## MnVSiO4 (space group Pnma)
r2SCAN+U results
heat of formation: -2.54 eV atom⁻¹

## Be<sub>12</sub>Cr<sub>2</sub>Ta<sub>3</sub>C<sub>10</sub> (space group P4/mmm)
r2SCAN results
largest atomic magnetic moment: 2.27 μ_B
magnetisation μ<sub>0M</sub>: 0.00 T
modulus of the electron spin polarization P(E<sub>F</sub>): 0.00 %
min(E<sub>non</sub>-FM) − E<sub>FM</sub>: -76.6 meV per magnetic atom

## CuFeO<sub>3</sub>H<sub>2</sub>F (space group P1), element: Fe
r2SCAN+U+V (U and V by linear response) results
r2SCAN+U+V max. site moment: 4.01 μ_B

## Mo<sub>2</sub>SnBa<sub>2</sub>N<sub>4</sub> (space group P2<sub>1</sub>)
r2SCAN results
mass density: 5.70 g/cm3
formation energy ΔE<sub>cp</sub> relative to the most competing phases: 120 meV per atom
E<sub>coh</sub> per atom: 4.90 eV atom⁻¹
N(E<sub>F</sub>): 0.39 per eV per atom

## GeS<sub>2</sub> (space group P4<sub>2</sub>/nmc)
r2SCAN+rVV10 results
magnetization M: 0.00 Bohr magnetons per atom

## MoNbTi<sub>2</sub> (space group Imm2)
r2SCAN results
mass density: 7.02 g/cm3
formation energy ΔE<sub>cp</sub> relative to the most competing phases: 28 meV per atom
E<sub>coh</sub> per atom: 5.40 eV atom⁻¹
N(E<sub>F</sub>): 1.45 per eV per atom

## Fe<sub>2</sub>YB<sub>2</sub> (116) surface (space group I4/mmm)
PBEsol results
work function Φ: 3.70 eV

## CuSbAs<sub>2</sub> (space group I-42d)
r2SCAN+rVV10 results
magnetization M: 0.00 Bohr magnetons per atom

## La<sub>2</sub>O<sub>3</sub> (101) surface (space group Pnma)
r2SCAN results
E<sub>surf</sub>: 0.93 J/m2

## Fe8Al (space group R-3), (3-2-12) surface
r2SCAN results
E<sub>surf</sub>: 2.62 J/m2

## SnHg<sub>2</sub>Cu<sub>2</sub>Se<sub>5</sub> (space group C2)
r2SCAN+rVV10 results
heat of formation: -0.29 eV atom⁻¹

## PBr<sub>5</sub> (111) surface (space group P4/nmm)
r2SCAN+rVV10 results
E<sub>surf</sub>: 0.14 J/m2

## tetragonal HgIn2GeAs4 (space group I-42m, tetragonal)
r2SCAN results
shear modulus: 30 GPa
Young's modulus (Y): 76 GPa

## AuCu<sub>2</sub>V (space group P4/mmm)
r2SCAN results
magnetization M: 0.00 Bohr magnetons per atom

## VAl<sub>2</sub>MnTeSe<sub>4</sub> (space group Pm)
HSE06 results
calculated E<sub>g</sub> (direct): 0.69 eV

## calcite-type SrCO3 (space group R-3c)
a fit to the RPA's screening (on r2SCAN's bands) results
inverse screening length μ: 1.41 Å⁻¹